carbon-bridged OSG (SiCOH) with bridging CH<sub>2</sub>:O = 1:3 (model Si<sub>32</sub>C<sub>16</sub>O<sub>48</sub>H<sub>32</sub>), reaction Si-C + H2 → Si-H + H-C of one molecule with one Si-C bond, representative scissile bond of 1.87 Å, attacked Si center bearing 1 O and 3 C, departing C bearing 2 H and 2 Si, angled 109°, 110° and 116° from that bond / r2SCAN+rVV10 (remark: this method missed its lab check on reaction energies; the glass is a bond-switching model) / reaction free energy (25 °C, 1 bar of each gas) 0.91 eV / reaction free energy (400 °C, 1 bar of each gas) 1.36 eV / reaction free energy (900 °C, 1 bar of each gas) 1.96 eV
borosilicate glass (Si<sub>30</sub>B<sub>8</sub>O<sub>72</sub> model, Si:B = 15:4), reaction B-O + H2O → B-OH + H-O of one molecule with one B-O bond, one representative bond, r = 1.37 Å, attacked atom B (neighbors O ×3), leaving atom O (neighbors B ×1, Si ×1, bond angle 130°) / r2SCAN+rVV10 (remark: this method missed its lab check on reaction energies; the glass is a bond-switching model) / reaction free energy (25 °C, 1 bar of each gas) 0.19 eV / reaction free energy (400 °C, 1 bar of each gas) 0.79 eV / reaction free energy (900 °C, 1 bar of each gas) 1.54 eV
amorphous HfAl2O5, reaction Al-O + H2O → Al-OH + H-O of one molecule with one Al-O bond, at one 1.96 Å bond picked as typical, with the attacked Al bonded to 6 O, and the leaving O to 4 Al at angles of 92°, 102° and 166° to the bond / r2SCAN+rVV10 (remark: this method missed its lab check on reaction energies; a learned potential made the glass; other bonds change too; the search is unsure in glasses with a metal; the molecule falls apart with no barrier) / reaction free energy (25 °C, 1 bar of each gas) 1.05 eV / reaction free energy (400 °C, 1 bar of each gas) 1.77 eV / reaction free energy (900 °C, 1 bar of each gas) 2.72 eV
La<sub>2</sub>O<sub>3</sub> with an amorphous structure, reaction La-O + HF → La-F + H-O of one molecule with one La-O bond, attack at the La of one LaO7 unit, on a typical 2.46 Å bond whose leaving O is shared by 4 La at 104°, 106° and 135° to it / r2SCAN+rVV10 (remark: this method missed its lab check on reaction energies; a learned potential made the glass; other bonds change too; the search is unsure in glasses with a metal; the molecule falls apart with no barrier) / reaction free energy (25 °C, 1 bar of each gas) -1.15 eV / reaction free energy (400 °C, 1 bar of each gas) -0.58 eV / reaction free energy (900 °C, 1 bar of each gas) 0.15 eV
porous organosilicate glass (SiCOH) with two methyl groups to three Si (modelled as Si27C18O45H54), reaction Si-O + H2O → Si-OH + H-O of one molecule with one Si-O bond, at one 1.62 Å bond picked as typical, with the attacked Si bonded to 3 O and 1 C, and the leaving O to 2 Si at an angle of 141° to the bond / r2SCAN+rVV10 (remark: this method missed its lab check on reaction energies; the glass is a bond-switching model) / reaction free energy (25 °C, 1 bar of each gas) 0.69 eV / reaction free energy (400 °C, 1 bar of each gas) 1.28 eV / reaction free energy (900 °C, 1 bar of each gas) 2.01 eV
hydrogenated amorphous silicon carbide (SiC:H) with 42% H (modelled as Si40C44H60), reaction Si-Si + NH3 → Si-NH2 + H-Si of one molecule with one Si-Si bond, at one 2.47 Å bond picked for a low transition state, with the attacked Si bonded to 3 C and 1 Si, and the leaving Si to 3 C and 1 Si at angles of 101°, 110° and 119° to the bond / r2SCAN+rVV10 (remark: this method missed its lab check on reaction energies; the glass is a bond-switching model) / reaction free energy (25 °C, 1 bar of each gas) 0.61 eV / reaction free energy (400 °C, 1 bar of each gas) 1.23 eV / reaction free energy (900 °C, 1 bar of each gas) 2.00 eV
hydrogenated a-SiCN containing 39 atom % H (Si<sub>36</sub>N<sub>22</sub>C<sub>28</sub>H<sub>54</sub> supercell), reaction Si-C + H2O → Si-OH + H-C of one molecule with one Si-C bond, representative scissile bond of 1.89 Å, attacked Si center bearing 3 N and 1 C, departing C bearing 2 H and 2 Si, angled 107°, 110° and 115° from that bond / r2SCAN+rVV10 (remark: this method missed its lab check on reaction energies; the glass is a bond-switching model) / reaction free energy (25 °C, 1 bar of each gas) 0.72 eV / reaction free energy (400 °C, 1 bar of each gas) 1.34 eV / reaction free energy (900 °C, 1 bar of each gas) 2.13 eV
BPSG with an atomic ratio B:P:Si = 3:2:14 (modeled as Si<sub>28</sub>B<sub>6</sub>P<sub>4</sub>O<sub>75</sub>), reaction P=O + H2O → P(OH)-OH of one molecule with one P=O bond, at one 1.46 Å bond picked for a low product, with the attacked P bonded to 4 O, and the double bond's O to 1 P / r2SCAN+rVV10 (remark: this method missed its lab check on reaction energies; the glass is a bond-switching model; other bonds change too) / reaction free energy (25 °C, 1 bar of each gas) -0.23 eV / reaction free energy (400 °C, 1 bar of each gas) 0.45 eV / reaction free energy (900 °C, 1 bar of each gas) 1.34 eV